| crystal | symmetry | case | functional | remark | result | lab value |
|---|---|---|---|---|---|---|
| ordered Sn0.2Ge0.8 | No. 160 | +0.8% uniaxial strain parallel to [0001] | r2SCAN meta-GGA | - | length of lattice vector a 4.142 angstrom; lattice parameter c 51.24 angstrom; ρ 5.355 g/cm^3; average nearest-neighbor distance 2.513 angstrom; shortest center-to-vertex distance in the Sn coordination polyhedron 2.588 angstrom; distance from tin to the furthest atom in its first coordination sphere 2.668 angstrom | - |
| ordered Cd0.2Zn0.8Se | No. 160 | (0001) plane strained biaxially by -1.5% | HSE06 hybrid DFT | - | length of lattice vector a 4.025 angstrom; lattice parameter c 50.84 angstrom; ρ 5.370 g/cm^3; average nearest-neighbor distance 2.475 angstrom; shortest center-to-vertex distance in the Cd coordination polyhedron 2.587 angstrom; distance from cadmium to the furthest atom in its first coordination sphere 2.639 angstrom | - |
| Al2GaN4Sc | No. 156 | - | r2SCAN meta-GGA | - | length of lattice vector a 3.215 angstrom; lattice parameter c 10.38 angstrom; ρ 4.013 g/cm^3; average nearest-neighbor distance 1.930 angstrom; shortest center-to-vertex distance in the Al coordination polyhedron 1.896 angstrom; distance from aluminum to the furthest atom in its first coordination sphere 1.940 angstrom | - |
| Cl6IrNaRb2 | No. 87 | - | DFT (PBEsol) | - | length of lattice vector a 7.065 angstrom; lattice parameter c 10.25 angstrom; ρ 3.886 g/cm^3; average nearest-neighbor distance 2.575 angstrom | - |
| niobium dioxide | No. 8 | - | r²SCAN+D3(BJ) | - | length of lattice vector a 5.173 angstrom; length of lattice vector b 2.931 angstrom; lattice parameter c 5.149 angstrom; ρ 5.635 g/cm^3; average nearest-neighbor distance 2.012 angstrom; mean bond length at the O site for 4-fold coordination 2.138 angstrom | NbO2 (tetragonal, I41/a): density = 5.9 g/cm³ (theoretical density) |
| CdHg4SeTe4 | No. 160 | - | r2SCAN meta-GGA | - | length of lattice vector a 4.597 angstrom; lattice parameter c 56.09 angstrom; ρ 7.300 g/cm^3; average nearest-neighbor distance 2.788 angstrom | - |
| RhTiZn | No. 99 | - | r2SCAN meta-GGA | - | length of lattice vector a 2.989 angstrom; lattice parameter c 9.741 angstrom; ρ 8.250 g/cm^3; average nearest-neighbor distance 2.624 angstrom | - |
| Cu2HgSe2Te2Zr | No. 42 | (100) plane strained biaxially by -1% | r2SCAN meta-GGA | - | length of lattice vector a 8.544 angstrom; length of lattice vector b 8.512 angstrom; lattice parameter c 11.89 angstrom; ρ 6.389 g/cm^3; average nearest-neighbor distance 2.522 angstrom; shortest center-to-vertex distance in the Se coordination polyhedron 2.428 angstrom | - |
| AsB2Sb | No. 115 | - | r2SCAN meta-GGA | - | length of lattice vector a 3.549 angstrom; lattice parameter c 5.044 angstrom; ρ 5.706 g/cm^3; average nearest-neighbor distance 2.149 angstrom | - |
| In4Se3S | R3m | +1% biaxial strain in the (0001) plane | r²SCAN+D3(BJ) | - | length of lattice vector a 4.025 angstrom; lattice parameter c 49.75 angstrom; ρ 5.197 g/cm^3; average nearest-neighbor distance 2.623 angstrom; shortest center-to-vertex distance in the S coordination polyhedron 2.561 angstrom; distance from sulfur to the furthest atom in its first coordination sphere 2.561 angstrom | - |
| sodium bismuth fluoride | No. 123 | - | HSE06 hybrid DFT | - | length of lattice vector a 3.935 angstrom; lattice parameter c 5.586 angstrom; ρ 5.912 g/cm^3; average nearest-neighbor distance 2.386 angstrom | - |
| SrBe2PAs | I4mm | - | HSE06 hybrid DFT | - | length of lattice vector a 3.722 angstrom; lattice parameter c 12.66 angstrom; ρ 4.004 g/cm^3; average nearest-neighbor distance 2.445 angstrom | - |
| lithium tetraselenophosphate | No. 31 | at 1.5 GPa | r2SCAN meta-GGA | - | length of lattice vector a 8.029 angstrom; length of lattice vector b 6.816 angstrom; lattice parameter c 6.457 angstrom; ρ 3.455 g/cm^3; average nearest-neighbor distance 2.306 angstrom; shortest center-to-vertex distance in the P coordination polyhedron 2.199 angstrom | - |
| CsCl2 | C2/m | - | DFT (PBEsol) | doubtful | length of lattice vector a 6.658 angstrom; length of lattice vector b 6.657 angstrom | - |
| β-cobalt pyroarsenate | - | at 15 GPa | HSE06 hybrid DFT | doubtful: two programs disagree under PBEsol | length of lattice vector a 6.330 angstrom; shortest center-to-vertex distance in the O coordination polyhedron 1.655 angstrom; distance from oxygen to the furthest atom in its first coordination sphere 1.684 angstrom | - |
| S8TaV2W | No. 25 | - | r²SCAN+D3(BJ) | - | length of lattice vector a 3.216 angstrom; length of lattice vector b 12.15 angstrom; lattice parameter c 5.575 angstrom; ρ 5.514 g/cm^3; average nearest-neighbor distance 2.383 angstrom; shortest center-to-vertex distance in the V coordination polyhedron 2.357 angstrom | - |